Relaxed structures from a DFT study of these cases:
- a regular Ge-Ge bond with added N near the interface of GeO2 on Ge(001)
- a regular Ge-Ge bond near the interface of GeO2 on Ge(001)

They can include metastable forms and reference structures, such as a clean host or a free molecule. Learned potentials proposed many of the starting structures, and made any amorphous part.

A periodic cell (Ge124H6NO63, charge -1), relaxed in HSE06:
194
Lattice="11.3532 0 0 0 11.3532 0 0.4811 -0.3806 28.5721" pbc="T T T"
O 1.295 1.003 0.005
O 4.998 4.847 0.136
H 4.334 9.298 0.071
O 5.804 0.562 0.568
O 8.576 8.243 0.81
O 3.147 2.822 0.86
H 11.162 5.427 1.038
Ge 7.207 1.36 1.316
Ge 2.034 7.434 1.291
Ge 9.762 9.481 1.322
Ge 1.964 1.65 1.493
Ge 4.271 4.026 1.525
Ge 10.187 4.364 1.544
Ge 3.858 9.172 1.502
Ge 7.451 7.12 1.663
Ge 0.193 8.391 2.652
Ge 3.05 11.173 2.735
Ge 8.599 11.189 2.659
Ge 0.168 2.751 2.78
Ge 5.909 2.779 2.829
Ge 2.937 5.633 2.754
Ge 5.731 8.354 2.867
Ge 8.736 5.595 3.029
Ge 10.063 1.256 4.099
Ge 4.492 1.249 4.168
Ge 1.548 4.196 4.204
Ge 1.514 9.862 4.153
Ge 7.186 9.857 4.178
Ge 7.254 4.16 4.312
Ge 4.392 6.901 4.28
Ge 10.219 7.042 4.263
Ge 3.019 2.716 5.532
Ge 8.698 2.682 5.602
Ge 2.955 8.412 5.58
Ge 8.681 8.451 5.564
Ge 0.106 11.239 5.587
Ge 5.808 5.532 5.708
Ge 0.196 5.58 5.687
Ge 5.854 11.249 5.666
Ge 1.575 1.304 6.955
Ge 10.098 4.127 7.024
Ge 7.275 7.013 6.993
Ge 4.398 9.809 7.012
Ge 10.061 9.839 7.044
Ge 7.28 1.304 7.064
Ge 4.392 4.087 7.063
Ge 1.605 6.994 7.074
Ge 2.989 -0.102 8.4
Ge 0.172 2.693 8.406
Ge 8.665 5.573 8.401
Ge 0.15 8.411 8.44
Ge 5.843 8.401 8.419
Ge 5.837 2.701 8.469
Ge 3.001 5.542 8.474
Ge 8.662 11.236 8.492
Ge 7.259 4.167 9.831
Ge 4.457 6.968 9.849
Ge 10.067 6.987 9.835
Ge 1.603 9.82 9.831
Ge 4.398 1.284 9.869
Ge 10.121 1.297 9.865
Ge 1.571 4.082 9.85
Ge 7.21 9.822 9.889
Ge 8.691 2.761 11.22
Ge 11.479 5.518 11.187
Ge 3.061 8.423 11.24
Ge 0.199 -0.139 11.256
Ge 5.774 -0.131 11.321
Ge 2.993 2.688 11.307
Ge 5.837 5.538 11.28
Ge 8.65 8.402 11.274
Ge 1.638 6.897 12.499
Ge 7.255 1.351 12.603
Ge 1.593 1.232 12.733
Ge 4.427 4.116 12.717
Ge 10.089 4.157 12.675
Ge 7.21 6.989 12.692
Ge 10.129 9.804 12.658
Ge 4.356 9.833 12.82
Ge 11.54 8.19 13.894
Ge 8.739 0.005 13.968
Ge 11.514 2.699 14.033
Ge 5.823 2.652 14.122
Ge 2.983 5.587 14.055
Ge 8.611 5.554 14.071
Ge 5.848 8.413 14.179
Ge 2.823 11.123 14.347
Ge 1.629 4.078 15.424
Ge 10.161 6.872 15.41
Ge 7.455 9.877 15.374
Ge 10.151 1.311 15.501
Ge 7.19 4.17 15.511
Ge 4.463 1.178 15.615
Ge 4.256 7.063 15.578
Ge 1.286 9.427 15.672
Ge 9.474 8.952 16.468
N 11.079 9.876 16.575
Ge 8.921 2.979 16.72
Ge 11.355 5.256 16.782
Ge 5.591 5.47 16.816
Ge 3.336 2.999 16.859
Ge 6.04 11.122 16.887
Ge 0.32 0.26 17.208
O 10.057 4.187 17.32
Ge 2.892 8.374 17.268
O 4.484 4.229 17.445
H 6.835 0.667 17.832
H 0.633 5.751 18.062
O 6.346 6.418 18.122
O 8.709 8.912 18.075
O 8.377 2.254 18.253
Ge 4.662 9.732 18.34
O 2.564 2.486 18.367
O 2.163 7.396 18.633
O 10.661 0.436 18.74
O 3.944 11.074 19.249
O 10.709 7.365 19.415
O 1.019 9.697 19.543
O 6.762 3.962 19.579
Ge 9.274 8.365 19.617
O 5.494 8.732 19.557
Ge 6.346 7.219 19.671
Ge 8.25 3.042 19.783
Ge 0.968 7.975 19.78
Ge 2.652 3.005 20.017
Ge 11.065 10.76 20.056
O 9.649 3.988 20.184
O 3.866 4.224 20.266
O 7.96 7.468 20.301
O 1.138 3.768 20.383
O 9.746 9.733 20.607
Ge 5.521 4.448 20.712
Ge 3.971 0.247 20.893
O 5.661 6.174 20.913
O 2.936 1.632 21.049
O 8.018 1.93 21.111
O 0.449 0.316 21.32
O 5.598 0.691 21.346
Ge 11.004 3.882 21.264
O 1.247 7.621 21.477
O 3.494 10.269 21.902
Ge 6.569 1.928 22.081
O 10.953 5.376 22.118
O 5.862 3.529 22.16
O 10.797 2.682 22.494
O 5.665 8.448 22.584
Ge 11.311 1.054 22.791
Ge 0.425 6.745 22.751
Ge 4.404 9.531 23.18
O 9.987 0.146 23.405
O 10.428 7.542 23.581
O 6.961 1.548 23.723
O 3.418 2.858 23.705
O 7.682 6.443 23.682
Ge 6.093 7.193 23.747
O 1.281 1.013 23.921
O 4.649 6.165 23.935
O 1.692 6.304 23.876
H 3.921 3.612 24.027
O 3.229 8.65 24.119
O 5.012 10.839 24.163
Ge 3.173 6.961 24.538
Ge 6.533 0.145 24.647
Ge 9.216 6.738 24.576
Ge 2.12 2.309 24.716
O 7.883 10.391 24.676
O 1.012 3.631 24.939
Ge 9.47 -0.254 25.015
O 10.005 5.273 25.126
O 6 8.213 25.174
O 10.449 9.791 25.602
H 9.412 0.923 25.963
Ge 11.214 4.364 26.001
O 8.703 7.643 25.995
O 2.811 1.64 26.172
O 6.37 0.708 26.295
O 3.075 6.694 26.266
Ge 7.072 8.02 26.515
O 1.661 10.307 26.458
O 10.375 3.049 26.805
O 0.518 7.802 26.936
Ge 11.536 9.501 26.905
Ge 2.651 0.204 27.128
O 0.8 5.178 27.239
O 6.401 6.618 27.296
Ge 1.751 6.655 27.433
O 6.872 9.466 27.473
O 4.179 10.786 27.48
Ge 5.917 10.95 27.549
O 8.102 4.344 27.691
Ge 9.356 3.236 28.228
O 10.818 9.936 28.441
O 8.624 1.663 28.547
Ge 6.939 5.421 28.451
